According to DFT (r2SCAN), Hf<sub>3</sub>Ge<sub>2</sub>(101) surface (No. 127) (4.9 Å film) has a surface energy per unit area of 2.19 J/m².
At the mBEEF level, the Nb<sub>Cr</sub> defect in VMo<sub>2</sub>CrO<sub>6</sub> (No. 146) (1 in 4) (remark: doubtful: the moment doesn't fit the electron count, so bands are partly filled on this k-mesh) shows a total magnetic moment per cell of 2.417 μB and a maximum local spin moment of 2.180 μB.
At the MACE-MPA-0 (machine-learned potential) level, ordered Mg<sub>0.5</sub>Cd<sub>0.5</sub>S<sub>0.5</sub>Se<sub>0.5</sub> (No. 26) shows an isotropic shear modulus μ (Hill approximation) of 15.73 GPa, an isotropic Young's modulus in the Voigt–Reuss–Hill (VRH) scheme of 42.34 GPa, a ν<sub>VRH</sub> of 0.346, a polycrystalline longitudinal elastic wave velocity v<sub>l</sub> of 4.166 km/s, a polycrystalline transverse sound velocity of 2.023 km/s and a Debye temperature derived from elastic moduli of 226.2 K.
According to SevenNet-l3i5 (machine-learned potential), Y<sub>4</sub>CSn<sub>2</sub> (No. 139) has a C<sub>44</sub> of 11.57 GPa, a ν<sub>VRH</sub> of 0.334, a polycrystalline longitudinal elastic wave velocity v<sub>l</sub> of 4.221 km/s, a polycrystalline transverse sound velocity of 2.106 km/s and a Debye temperature derived from elastic moduli of 236.4 K.
According to r2SCAN+SOC, the Hg<sub>Zn</sub> defect in LaPt<sub>4</sub>Zn (No. 65) (1 in 6) has an electronic density of states near the Fermi level (within about 0.4 eV) of 0.432 states/eV per atom.
At the MACE-MPA-0 (machine-learned potential) level, neutral antisite vanadium on the Fe sublattice in VCrFeSi (No. 216) (32-atom cell, from the pure elements) shows an E<sub>f</sub> of 0.55 eV.
At the MGGAC level, a thin film exposing the (0001) face of Sc<sub>3</sub>Zr (about 8 Å thick, with Y for the outermost Sc) shows an electronic density of states near the Fermi level (within about 0.2 eV) of 1.286 states/eV per atom.
According to DFT (r2SCAN), a neutral Co vacancy (site 2 of 4) in Ti3TaCo8 (R3m) (36-atom cell) (remark: doubtful) has an electronic density of states near the Fermi level (within about 0.4 eV) of 1.165 states/eV per atom, a spin polarization near the Fermi level of -24.80 %, a total magnetic moment per cell of 22.83 μB and a maximum local spin moment of 1.613 μB.
According to HSE12s, Ti<sub>3</sub>In<sub>3</sub>Al<sub>2</sub>(10-10) surface (No. 189) (6.4 Å film) has a work function φ of 3.76 eV.
At the PBEsol+DMFT level, Co<sub>2</sub>Pt<sub>2</sub>Ni<sub>3</sub>(001) surface (No. 139) (12.2 Å film) shows a largest long-lived d-shell local moment in the paramagnetic state of 1.475 μB, a largest instantaneous d-shell magnetic moment of 1.837 μB and a ratio of the quasiparticle effective mass to the band mass of 3.655.
At the DD-RSH-CAM level, the Mo<sub>Sn</sub> defect in pyrite-type tin dioxide (25% Mo) shows a total magnetic moment per cell of 2 μB and a maximum local spin moment of 1.771 μB.
At the SG4 level, Ta<sub>10</sub>Nb<sub>3</sub>(010) surface (No. 2) (10.8 Å film) shows a work function φ of 3.82 eV.
According to r2SCAN+SOC, the Y<sub>Zr</sub> defect (next to 4 Al, 4 Pd and 4 Zr) in Zr<sub>3</sub>Pd<sub>2</sub>Al (No. 123) (1 in 12) (remark: doubtful: it includes the strain energy of another functional's geometry) has a substitutional energy of 0.23 eV.
According to hybrid DFT (HSE06), the P<sub>As</sub> defect in LaPtAs (No. 194) (1 in 12) has a substitutional energy of -0.17 eV.
At the HSE12s level, La<sub>4</sub>PSe<sub>3</sub> (No. 139) shows a theoretical energy gap of 0.00 eV.
According to DFT (r2SCAN), a neutral Ir-on-Cu antisite in Ir3Cu (P4/mmm) (32-atom cell) has a mean radial shift ⟨Δr⟩ of the defect's first neighbours (negative if inward) of 0.006 Å and a largest atomic shift in the host crystal of 0.025 Å.